First-principles data

Ta-substituted InGaZnO4 (R3m, 25% of the In sublattice, 3.1×10²¹ cm⁻³) (Ga and Zn on separate crystal planes, periodically arranged neutral dopants, cell fixed to the undoped r2SCAN one, spin-orbit interaction omitted) was studied in TASK on r2SCAN geometries (remark: not checked against measurements; dopant states pin the Fermi level, so the carrier count is an estimate), where its mean energy of the third-lowest majority-spin Ta d level in the conduction band (above the valence band edge) equals 4.63 eV, its bottom of the third-lowest majority-spin Ta d level in the conduction band (above the valence band edge) equals 4.24 eV, its top of the third-lowest majority-spin Ta d level in the conduction band (above the valence band edge) equals 4.96 eV, its filling of the third-lowest majority-spin Ta d level in the conduction band equals 3.0 % and its share on Ta of the third-lowest majority-spin Ta d level in the conduction band equals 69 %.